formula  symmetry  system  method  result
Si6C3SnGe2  Fmm2  -  r2SCAN meta-GGA  crystallographic density D_x 3.800 g/cm^3; mean nearest-neighbour distance 1.971 Å; cell parameter a 8.891 Å; b-axis lattice constant 10.68 Å; unit-cell edge length c 8.625 Å; mean interatomic distance between tin and its 2 nearest neighbouring atoms 2.250 Å
Rh2Sb  P63/mmc  -  DFT (PBEsol)  crystallographic density D_x 10.38 g/cm^3; mean nearest-neighbour distance 2.604 Å; cell parameter a 4.018 Å; unit-cell edge length c 7.498 Å; ⟨d_NN⟩ (Rh site, 7-fold coordination) 2.623 Å
InMg2Y3  P4/mmm  -  r2SCAN meta-GGA  crystallographic density D_x 4.377 g/cm^3; mean nearest-neighbour distance 3.271 Å; cell parameter a 3.803 Å; unit-cell edge length c 11.28 Å; ⟨d_NN⟩ (Mg site, 8-fold coordination) 3.288 Å
potassium cesium antimonide  Fm-3m  -2% biaxial strain in the (001) plane  r2SCAN meta-GGA  crystallographic density D_x 3.497 g/cm^3; mean nearest-neighbour distance 3.718 Å; min. K–1NN distance 3.718 Å; longest K bond length in the first coordination shell 3.718 Å; strain perpendicular to the (001) plane 1.803 %
HfLiCsBr4Cl2  C2  -  r2SCAN meta-GGA  crystallographic density D_x 3.650 g/cm^3; mean nearest-neighbour distance 2.647 Å; cell parameter a 6.719 Å; b-axis lattice constant 11.96 Å; unit-cell edge length c 8.040 Å; angle β between the conventional lattice vectors a and c 92.99 deg
InTlCu2Se4  I-4  -  DFT (PBEsol)  crystallographic density D_x 6.417 g/cm^3; mean nearest-neighbour distance 2.458 Å; cell parameter a 5.804 Å; unit-cell edge length c 11.71 Å; mean interatomic distance between indium and its 4 nearest neighbouring atoms 2.625 Å; mean interatomic distance between thallium and its 4 nearest neighbouring atoms 2.705 Å
VNbO5  Ama2  -  DFT (PBEsol)  crystallographic density D_x 2.621 g/cm^3; mean nearest-neighbour distance 1.702 Å; cell parameter a 9.461 Å; b-axis lattice constant 7.729 Å; unit-cell edge length c 7.757 Å; mean nearest-neighbour distance of V 1.699 Å
CuLiAu6Sc4  I4mm  -  r2SCAN meta-GGA  crystallographic density D_x 11.15 g/cm^3; mean nearest-neighbour distance 2.780 Å; cell parameter a 4.956 Å; unit-cell edge length c 17.36 Å; ⟨d_NN⟩ (Li site, 10-fold coordination) 2.852 Å
NaNS3  R-3c  -  DFT (PBEsol)  crystallographic density D_x 2.426 g/cm^3; mean nearest-neighbour distance 1.912 Å; cell parameter a 6.750 Å; average S-site bond length (first coordination sphere) 1.683 Å
BiPb4Au4Sb3  P-43m  -  r2SCAN meta-GGA  crystallographic density D_x 10.93 g/cm^3; mean nearest-neighbour distance 2.981 Å; cell parameter a 6.930 Å; mean interatomic distance between antimony and its 4 nearest neighbouring atoms 2.981 Å; mean interatomic distance between bismuth and its 4 nearest neighbouring atoms 3.061 Å
Ru2AlB2  P4/mbm  -  r2SCAN meta-GGA  crystallographic density D_x 8.148 g/cm^3; mean nearest-neighbour distance 2.187 Å; cell parameter a 6.033 Å; unit-cell edge length c 2.808 Å; ⟨d_NN⟩ (Al site, 14-fold coordination) 2.604 Å
AlCuMn  P4/nmm  -  r2SCAN meta-GGA  crystallographic density D_x 6.854 g/cm^3; mean nearest-neighbour distance 2.453 Å; cell parameter a 2.847 Å; unit-cell edge length c 8.696 Å; ⟨d_NN⟩ (Mn site, 14-fold coordination) 2.619 Å